Simulation summary

r2SCAN run on AgCd2InSe4 [I-42m] finished: binding energy of a hydrogen-like donor = 10.1 meV, orbital radius of a hydrogen-like donor = 66.6 Å, static permittivity that screens a point charge = 10.7
r2SCAN run on Lu₅GaTe₄ [I4/m] finished: shear modulus = 38 GPa, Young's modulus = 95 GPa
r2SCAN run on NiSb2 [Pnnm], (101) surface, no spin finished: work function = 4.75 eV
r2SCAN run on Pt₇RhO₁₅F(10-11) [P3₁] (remark: may be polar) finished: surface energy = 1.51 J/m²
r2SCAN+rVV10 run on Be₃ReO₂(OH)N₂ [Pm] finished: shear modulus = 120 GPa, Young's modulus = 303 GPa
r2SCAN run on BaLaPd₂ [Pmn2₁] finished: density = 7.22 g/cm³, energy above competing phases = 16 meV/atom, cohesive energy = 4.25 eV/atom, states at Fermi level = 0.78 per eV per atom
r2SCAN run on CaMgTiO₄ [Pnma] finished: shear modulus = 50 GPa, Young's modulus = 128 GPa
r2SCAN run on CaTa2O6 [Pbcn], (110) surface finished: surface energy = 1.11 J/m²
RPA, on RPBE's structures run on Pt₃Ga₂Si₄(101) [Imm2], sites: 2 finished: adsorption energy of H in the RPA = -0.24 eV, adsorption energy of CO in the RPA = -0.12 eV, adsorption energy of H less that of CO in the RPA = -0.11 eV
r2SCAN run on ThOs₂P₂ [P3₂21] finished: volume = 18.0 Å³ per atom
r2SCAN run on La₃As₂Se [Immm] finished: energy of formation = -2.03 eV per atom
LDA run on AlB2-type YSi₂(10-11) finished: surface energy = 0.78 J/m²
HSE06 run on Ca₄SiTe₂ [Pnma] finished: calculated least direct gap = 0.77 eV, calculated band gap with spin-orbit coupling = 0.70 eV
r2SCAN run on Ti₆Sn₂C₅(0001) [P-3m1] finished: surface energy = 0.63 J/m²
r2SCAN+U run on Ca₂Ti₅O₉ [P1] finished: volume = 11.1 Å³ per atom
r2SCAN run on Sc₁₈Hf₄Zn₄₁ [P3], neutral Hf vacancy defect (Vac_Hf) finished: change of the net moment by a vacancy = 3.15 μB
r2SCAN+U run on Cr2O3 [R-3c], (01-12) surface, on: cation finished: adsorption energy of H2O on a metal or metalloid ion = -1.34 eV, adsorption energy of NH3 on a metal or metalloid ion = -1.45 eV, adsorption energy of H2O on a metal or metalloid ion less that of NH3 = 0.10 eV
r2SCAN run on TaOsIr(100) [Pnma] finished: surface energy = 2.59 J/m²
r2SCAN+rVV10 run on TaMoFeCoSi2 [Pmn21] finished: energy of formation = -0.48 eV per atom
r2SCAN+rVV10 run on CsAcO2 [P63/mmc] finished: density = 7.26 g/cm³, energy above competing phases = -68 meV/atom, cohesive energy = 5.38 eV/atom
r2SCAN+rVV10 run on HfOS [P2₁3] finished: net moment = 0.00 μB per atom
r2SCAN+rVV10 run on BN(110) [F-43m] finished: surface energy = 3.32 J/m²
r2SCAN run on LuReC₂ [P6₃/mmc] finished: energy of formation = -0.31 eV per atom
r2SCAN run on InVO₂ [C2/m] (remark: the magnetic order is undecided) finished: net moment = 0.45 μB per atom